Simulation summary

r2SCAN+rVV10 gives a Si atom (bonded to N and 3 C) of intact adsorbed SiMe3(NMe2) on bare In0.5Ga0.5As(110) (coverage 0.69 per nm²) (remark: the alloy is an ordered stand-in) a length of the Si–N bond of 1.82 Å, a shortest Si–C bond length of 1.86 Å, a maximum bond distance r_max(Si–C) of 1.87 Å and a height above the topmost non-hydrogen atom of the adsorbate-free surface of 3.2 Å. HSE06 at r2SCAN's lattice gives the Ge_{Al}–Si_{Al} complex in AlN (charge -2, Cs symmetry) a shortest Si–N bond length at the defect (72-site supercell, single k-point) of 1.664 Å.